Calculated properties

monoclinic zirconium oxide, Zr-site Ag (AgZr), charge 0, spin 1/2, about C1 symmetry, nucleus: Zr with 7 O at 2.05 to 2.29 Å, 2.12 Å from the atom with the most spin; DD-PBE0 on HSE06 geometries (remark: a lower, rearranged state exists); quadrupolar coupling constant of ⁹¹Zr: -17.4 MHz; spin density integrated over the atom's Voronoi cell: -0.008 electrons
ordered Hf<sub>0.5</sub>Zr<sub>0.5</sub>O<sub>2</sub> in Pc, Al-W pair (AlZr–WHf), polar orthorhombic phase, Hf and Zr in alternate (001) planes, charge -2, spin 3/2, about C1 symmetry, nucleus: Zr with 7 O at 2.05 to 2.24 Å, 3.42 Å from the atom with the most spin; PBEsol on HSE06 geometries (remark: not checked against measurements); quadrupolar coupling constant of ⁹¹Zr: 17.3 MHz